First-principles data

crystal, case, method, remark, In 1s XPS binding energy shift (initial-state approximation) referenced to the mean of all In sites in the defect-free film [eV], "ΔEB(In 1s, initial state) with respect to the same site in the defect-free cell [eV]"
amorphous indium gallium zinc oxide with an atomic ratio of In:Ga:Zn = 3:2:1, "In atom (with a share of the trapped electrons; neighbours O at 2.08, 2.28, 2.34 and 2.40 Å; nearest metal Ga at 2.79 Å; 4.92 Å from the defect) at interstitial H (charge -1; as a hydroxyl; nearest metals Ga at 2.3 Å, Ga at 2.6 Å, Zn at 2.6 Å, Ga at 2.7 Å and In at 2.9 Å)", DFT (r2SCAN), "not checked against measurements; a learned potential made the glass; it may ionize in a larger cell; metals trap two of the electrons, and in HSE06 such forms are almost never as stable as charge +1; without the cell's charged background, about 0.2 eV higher per unit of positive charge; with the core hole its sign may differ", 0.28, -0.20
amorphous indium gallium zinc oxide with an atomic ratio of In:Ga:Zn = 4:1:1, "In atom (bonded to 6 O; 3.98 Å from the defect) at an O vacancy (charge +2; the missing O was bonded to 4 In; nearest metals In at 2.2 Å, In at 2.5 Å, In at 2.5 Å, In at 2.6 Å and In at 3.1 Å)", DFT (r2SCAN), "not checked against measurements; a learned potential made the glass; without the cell's charged background, about 0.2 eV higher per unit of positive charge; with the core hole its sign may differ", -0.18, 0.20
amorphous In-Ga-O with In:Ga = 2:1, "In atom (bonded to 7 O; to 6 O without the defect; 3.50 Å from the defect) at interstitial H (charge -1; as a hydroxyl; nearest metals In at 2.5 Å, Ga at 2.7 Å, In at 2.8 Å, In at 2.8 Å and Ga at 2.9 Å)", DFT (r2SCAN), "not checked against measurements; a learned potential made the glass; it may ionize in a larger cell; metals trap two of the electrons, and in HSE06 such forms are almost never as stable as charge +1; includes a lasting rearrangement of the glass; without the cell's charged background, about 0.2 eV higher per unit of positive charge; with the core hole its sign may differ", -0.16, -0.19